Simulation summary

According to r²SCAN with semicore states, a Zn atom (bonded to 4 O at 1.94 to 2.05 Å) in low-density a-InGaZnO4 model with ρ = 5.24 g·cm⁻³ (undefected host, quenched structure no. 1) (remark: such values missed their lab check; a learned potential made the glass) has a nuclear quadrupole coupling constant C_Q of ⁶⁷Zn of 21.1 MHz.